Simulation summary

compound; symmetry; case; functional; remark; result
monoclinic HfO2; P21/c, No. 14; fluorine–barium complex (F_O–Ba_Hf), O site surrounded by 3 Hf atoms averaging 2.08 Å away, m_tot(q = 0) = 1 μB, m_tot(q = -1) = 0 μB; HISS; "one charge is never the lowest (negative U); such values missed their lab check"; photoluminescence linewidth at 0 K for recombination of a conduction-band electron with the defect in charge state 0 0.58 eV
ZrHfO4; Pc, No. 7; vacancy–yttrium complex (v_O–Y_Zr), at an O site coordinated by 1 Hf and 2 Zr (mean distance 2.11 Å), magnetic moment 1 μB in charge state -2 and 0 μB in charge state -3; DFT-r2SCAN; "one charge is never the lowest (negative U); the pair isn't bound at some charges; the host also self-traps holes; such values missed their lab check"; emission FWHM at 0 K for hole capture in charge state -3 0.43 eV
4H-SiC; P63mc; Be on Si's site next to Cl on C's site, on the hexagonal site of C and the quasi-cubic site of Si, net spin 1 μB at charge 0 and 0 μB at charge -1; HISS; "depends on the cell's size; such values missed their lab check"; emission FWHM at 0 K for hole capture in charge state -1 0.53 eV
β-Ga2O3; C2/m; Ti on Ga's site next to a vacancy of O, on the Ga site with 6 O neighbours at a mean 2.00 Å and the O site with 4 Ga neighbours at a mean 2.01 Å, net spin 0 μB at charge +3 and 1 μB at charge +2; HISS; "one charge is never the lowest (negative U); the pair isn't bound at some charges; such values missed their lab check"; photoluminescence linewidth at 0 K for recombination of a conduction-band electron with the defect in charge state +3 0.64 eV